{"formula": "an O vacancy with added F near the interface of Si4O5N2 on Si(001)", "case": "4.7 Å into the amorphous Si4O5N2 from interface 1", "xc": "TASK", "remark": "one site in one model; shallow levels aren't counted; its depth differs with its charge", "equilibrium charge state at E_F = E_VBM of Si [e]": 1, "charge state of lowest formation energy at the Si conduction band minimum [e]": 0.00}
{"formula": "O-vacancy–H complex near the interface of HfO2 on SiO2 on Si(001) (model 2)", "case": "d = 0.8 Å from interface 1 (upper Si(001)/a-SiO2 interface) into amorphous SiO2", "xc": "HSE06", "remark": "one site in one model; shallow levels aren't counted; the passivant doesn't stay bonded at the defect; its depth differs with its charge", "equilibrium charge state at E_F = E_VBM of Si [e]": 1, "charge state of lowest formation energy at the Si conduction band minimum [e]": -1}
{"formula": "Pt_Si near the SiO2/Si(001) interface", "case": "distance from interface 1 into the Si: 3.6 Å", "xc": "TASK", "remark": "one site in one model; shallow levels aren't counted", "equilibrium charge state at E_F = E_VBM of Si [e]": 0.00, "charge state of lowest formation energy at the Si conduction band minimum [e]": -1}
{"formula": "3H-decorated Si vacancy near the Si3N4/Si(001) interface", "case": "distance from interface 1 into the Si: 1.2 Å", "xc": "TASK", "remark": "one site in one model; shallow levels aren't counted", "equilibrium charge state at E_F = E_VBM of Si [e]": 0.00, "charge state of lowest formation energy at the Si conduction band minimum [e]": -1}
{"formula": "interstitial hydrogen near the interfaces of a ZrO2/SiO2 bilayer dielectric on Si(001)", "case": "2.4 Angstrom into the amorphous ZrO2 layer from interface 2, the first SiO2–ZrO2 interface, bonded to 1 O at charge +1, to 2 Zr at charge -1", "xc": "TASK", "remark": "one site in one model; shallow levels aren't counted", "equilibrium charge state at E_F = E_VBM of Si [e]": 1, "charge state of lowest formation energy at the Si conduction band minimum [e]": -1}
{"formula": "an O vacancy with added 2 H near the interface of Hf0.5Zr0.5O2/SiO2 on Si(001)", "case": "0.1 Å into the amorphous SiO2 from interface 2, the first interface of SiO2 with Hf0.5Zr0.5O2", "xc": "r²SCAN", "remark": "one site in one model; shallow levels aren't counted", "equilibrium charge state at E_F = E_VBM of Si [e]": 2, "charge state of lowest formation energy at the Si conduction band minimum [e]": 0.00}